Calculated properties

1. Ca2Pd3 [P4/mbm], (100) surface, 10.5 Å film: HSE06 (remark: doubtful: it includes the strain energy of another functional's geometry) surface energy σ 0.90 J/m²
2. ordered Cd0.875Hg0.125S [P3m1], neutral cadmium-site vacancy (site 4 of 7), 48-atom simulation cell, with respect to the elemental phases: PBEsol (remark: doubtful) ΔE_f 4.11 eV
3. Cd3Se2Te [I-4m2]: r2SCAN C44 20.90 GPa, ν_VRH 0.361, speed of sound (longitudinal, polycrystalline) 3.478 km s⁻¹, S-wave velocity of the polycrystalline material 1.624 km s⁻¹, θ_D from elastic constants 173.4 K
4. Zr3TiVN5(010) surface [Imm2], t_film = 8.9 Å: LDA (remark: not the ground state; doubtful) spin polarisation of the electronic states near the Fermi level 22.27 %
5. Ti3Rh4Au [R-3m]: HISS computed energy gap 0.00 eV
6. ordered WS1.5Te0.5 [C2/m], atomically thin sheet, 4 layers thick: r²SCAN+D3(BJ) m_h* (harmonic average over directions) 0.682 m_e
7. wurtzite zinc(II) selenide [P6_3mc], ruthenium atom occupying a zinc lattice site, 1-in-18 replacement: DD-r²SCANH (remark: doubtful) computed largest energy gap near the Fermi level 1.142 eV, computed HOMO-LUMO energy gap ΔE_HL 1.142 eV; vs experiment: undoped ZnSe (wurtzite, P63mc): band gap 2.83 eV
8. CaZn6Ge2 [P4/mmm]: PBEsol atomic volume 16.6 A^3/atom
9. Nb2RuSi2(100) surface [P4/mbm], t_film = 9.1 Å: HISS (remark: doubtful: the k-mesh, or the interpolation on it, may be too coarse) work function φ 4.62 eV
10. Ag5SnP2Se8 [P1], intermediate pair configuration: PBEsol minimum distance between the two tin atoms 4.029 Å
11. KCuTe [P6_3/mmc]: r²SCAN+D3(BJ)-ATM computed largest energy gap near the Fermi level 1.155 eV, computed HOMO-LUMO energy gap ΔE_HL 1.155 eV
12. Ag2HgSnSe2Te2 [C2], manganese atom occupying a silver lattice site, 1-in-8 replacement: r2SCAN substitutional energy -0.71 eV
13. TaNb2Fe8Al [P3m1]: PBEsol (remark: doubtful) electronic DOS in a window of about ±0.4 eV centered on the Fermi energy 1.199 states/eV per atom, spin polarisation of the electronic states near the Fermi level -1.34 %, largest single-site spin moment (m_max) 1.079 μ_B
14. gadolinium indate [P6_3cm], barium atom occupying a gadolinium lattice site (site 2 of 2), 1-in-6 replacement: r2SCAN cell spin magnetic moment 34 μ_B, largest single-site spin moment (m_max) 6.922 μ_B
15. Ba3LaAg4 [P4/mmm], (110) surface, 11.1 Å film: HISS (remark: doubtful: it includes the strain energy of another functional's geometry) surface energy σ 0.46 J/m²
16. Ca2AuZn2As3 [P6_3/mmc]: r2SCAN computed HOMO-LUMO energy gap ΔE_HL 0.000 eV
17. InGa2BAs4 [R3m], (11-20) surface, 7.8 Å film: HSE06 CBM depth below vacuum 3.82 eV
18. Mg2Ir5B2As [P4/mbm], gallium atom occupying a boron lattice site, 1-in-12 replacement: HSE06 electronic DOS in a window of about ±0.4 eV centered on the Fermi energy 0.196 states/eV per atom
19. Li3LaNb4O12 [Im-3], zirconium atom occupying a niobium lattice site, 1-in-8 replacement: BEEF-vdW electronic DOS in a window of about ±0.4 eV centered on the Fermi energy 0.191 states/eV per atom
20. IrNiGe2 [Pmc21]: r2SCAN electronic DOS in a window of about ±0.2 eV centered on the Fermi energy 0.288 states/eV per atom
21. Bi3TaO7 [C222_1], tungsten atom occupying a tantalum lattice site, 1-in-4 replacement: PBEsol (remark: doubtful: differences from other cells or methods may come from unequal k-meshes, smearings or other settings) largest single-site spin moment (m_max) 0.323 μ_B
22. ScTaCr4 [F-43m]: HSE06 (remark: doubtful: the reference from which the result counts may be unsound) heat of formation 0.73 eV per atom
23. HfZrPd2Cu2Al2 [P-4m2], neutral hafnium-site vacancy, 32-atom simulation cell, with respect to the elemental phases: r²SCAN+SOC (remark: doubtful: it includes the strain energy of another functional's geometry) ΔE_f 1.66 eV
24. V3Ru(001) surface [Cmcm], t_film = 10.4 Å: r2SCAN ⟨d_NN⟩ 2.522 Å, film thickness t from the outermost nuclear positions 8.327 Å, minimum atomic pair distance r_min 2.509 Å